First-principles data

1. Heusler ZrNi2Ga (Fm-3m), (110) surface, 4.3 Å film: rev-vdW-DF2 density of states within about 0.2 eV of the Fermi level 1.001 states/eV per atom
2. ordered Ba0.5Sr0.25Ca0.25 (No. 99), Ba_i^{0}, 32-atom supercell, referenced to the pure elements: PBEsol formation energy 1.50 eV
3. Ga6PAs4Sb (No. 8): LDA calculated gap between filled and empty levels 0.064 eV
4. AgCo2Sc5 (No. 69), Ag_Co^{0}, 32-atom simulation cell: HSE12s density of states within about 0.4 eV of the Fermi level 0.780 states/eV per atom